Calculated properties

According to r2SCAN meta-GGA, ZnAu$_{2}$Sr [R$\bar{3}$m] has a Fermi-level DOS including spin-orbit effects of 0.39 per eV per atom.
According to r2SCAN meta-GGA, AlZnPt$_{2}$Ca [I$\bar{4}$m2] has a Fermi-level DOS including spin-orbit effects of 0.34 per eV per atom and a cohesive energy E$_{c}$ including the spin-orbit interaction of 4.39 eV per atom.
According to r2SCAN meta-GGA, Sn$_{2}$Pt$_{2}$CaBa [P$\bar{3}$m1] has a Fermi-level DOS including spin-orbit effects of 0.71 per eV per atom.
According to r2SCAN meta-GGA, AgPt$_{2}$B$_{2}$ [I4/mmm] has a Fermi-level DOS including spin-orbit effects of 0.24 per eV per atom.
According to r2SCAN meta-GGA, Al$_{6}$Mn$_{6}$Hf [Imm2] has a Fermi-level DOS including spin-orbit effects of 0.37 per eV per atom and a cohesive energy E$_{c}$ including the spin-orbit interaction of 3.89 eV per atom.
According to r2SCAN meta-GGA, Ir$_{4}$FeY$_{2}$P$_{3}$ [P$\bar{4}$m2] has a Fermi-level DOS including spin-orbit effects of 0.22 per eV per atom and a cohesive energy E$_{c}$ including the spin-orbit interaction of 5.85 eV per atom.
According to r2SCAN meta-GGA, Ba2AuIn [P4/mmm] has a Fermi-level DOS including spin-orbit effects of 0.65 per eV per atom.
At the r2SCAN+rVV10 level, Bi$_{12}$InIr$_{4}$ [Im$\bar{3}$] shows a Fermi-level DOS including spin-orbit effects of 0.34 per eV per atom.
According to r2SCAN+rVV10, Y$_{6}$Ge$_{2}$SbSe$_{3}$ [C2/m] has a Fermi-level DOS including spin-orbit effects of 0.18 per eV per atom.
According to r2SCAN meta-GGA, MgTaMn4 [F-43m] has a Fermi-level DOS including spin-orbit effects of 0.52 per eV per atom and a cohesive energy E$_{c}$ including the spin-orbit interaction of 3.60 eV per atom.
According to r2SCAN meta-GGA, AuTi$_{2}$B$_{2}$ [Cmmm] has a Fermi-level DOS including spin-orbit effects of 0.35 per eV per atom.
According to r2SCAN meta-GGA, V$_{2}$Ta$_{4}$Si$_{3}$C$_{3}$ [C2/c] has a Fermi-level DOS including spin-orbit effects of 0.44 per eV per atom and a cohesive energy E$_{c}$ including the spin-orbit interaction of 6.92 eV per atom.
According to r2SCAN meta-GGA, Pb$_{4}$HgK$_{3}$ [Pmmn] has a Fermi-level DOS including spin-orbit effects of 0.34 per eV per atom.
At the r2SCAN meta-GGA level, Hf$_{2}$CS [R3m] shows a Fermi-level DOS including spin-orbit effects of 0.07 per eV per atom and a cohesive energy E$_{c}$ including the spin-orbit interaction of 7.12 eV per atom.
At the r2SCAN meta-GGA level, Ga$_{4}$Hf$_{2}$Y [I4/mmm] shows a Fermi-level DOS including spin-orbit effects of 0.57 per eV per atom.
At the r2SCAN meta-GGA level, AgCu$_{4}$Pt [P$\bar{1}$] shows a Fermi-level DOS including spin-orbit effects of 0.35 per eV per atom.
At the r2SCAN meta-GGA level, Au$_{5}$AgPd$_{6}$ [P2/m] shows a Fermi-level DOS including spin-orbit effects of 0.51 per eV per atom.
According to r2SCAN meta-GGA, Rh$_{4}$ZrLa$_{2}$Sb$_{3}$ [P$\bar{4}$m2] has a Fermi-level DOS including spin-orbit effects of 0.74 per eV per atom.
At the r2SCAN meta-GGA level, SnZr$_{5}$P$_{2}$ [I4/mcm] shows a Fermi-level DOS including spin-orbit effects of 0.79 per eV per atom.
According to r2SCAN meta-GGA, Sn$_{6}$V$_{6}$Hf [P6/mmm] has a Fermi-level DOS including spin-orbit effects of 0.40 per eV per atom.
According to r2SCAN meta-GGA, Cu$_{2}$BaSb$_{2}$ [C2/m] has a Fermi-level DOS including spin-orbit effects of 0.25 per eV per atom.
According to r2SCAN meta-GGA, Ba3Zn3Bi [P63/m] has a Fermi-level DOS including spin-orbit effects of 0.45 per eV per atom.
According to r2SCAN meta-GGA, Sn$_{2}$PtPd$_{2}$ [Cmc2$_{1}$] has a Fermi-level DOS including spin-orbit effects of 0.34 per eV per atom.
According to r2SCAN meta-GGA, BiTm$_{6}$O$_{12}$ [R$\bar{3}$] (remark: 4f levels left out) has a Fermi-level DOS including spin-orbit effects of 0.42 per eV per atom.
According to r2SCAN meta-GGA, PbRh3O6 [Cmmm] has a Fermi-level DOS including spin-orbit effects of 0.30 per eV per atom.
According to r2SCAN meta-GGA, SnP2 [Cmmm] has a Fermi-level DOS including spin-orbit effects of 0.35 per eV per atom.
According to r2SCAN meta-GGA, Zn$_{4}$AgPt$_{5}$ [P4/mmm] has a Fermi-level DOS including spin-orbit effects of 0.25 per eV per atom.
According to r2SCAN meta-GGA, Np$_{3}$ThS$_{4}$ [Cmmm] has a Fermi-level DOS including spin-orbit effects of 0.48 per eV per atom.
At the r2SCAN meta-GGA level, Mo$_{5}$WV$_{6}$ [Immm] shows a Fermi-level DOS including spin-orbit effects of 0.66 per eV per atom.
According to r2SCAN meta-GGA, Al$_{2}$ZnIr$_{2}$NiTi$_{3}$ [Amm2] has a Fermi-level DOS including spin-orbit effects of 0.42 per eV per atom and a cohesive energy E$_{c}$ including the spin-orbit interaction of 5.20 eV per atom.
At the r2SCAN meta-GGA level, CaPt3Al5 [Pnma] shows a Fermi-level DOS including spin-orbit effects of 0.33 per eV per atom and a cohesive energy E$_{c}$ including the spin-orbit interaction of 4.97 eV per atom.
At the r2SCAN meta-GGA level, Pt$_{3}$Ru [P4/nmm] shows a Fermi-level DOS including spin-orbit effects of 1.22 per eV per atom and a cohesive energy E$_{c}$ including the spin-orbit interaction of 5.40 eV per atom.